DFT results

With PBE+U, we obtain for Fe3TeO6 (R-3) a net magnetic moment μ of 0.00 Bohr magnetons per atom.

With PBE0@PBE, we obtain for α-GaAsO4 (P3_121) (+3% biaxial strain in the (11-20) plane) a computed energy band gap of 5.56 eV.

With DFT (r2SCAN), we obtain for PbGe2SiO8 (P3m1) (remark: doubtful: it includes the strain energy of another functional's geometry) a formation energy of -1.60 eV per atom.

Calculations on Na2NBr (P-6m2) with rev-vdW-DF2 (remark: doubtful: it includes the strain energy of another functional's geometry) yield a formation energy of -0.85 eV per atom.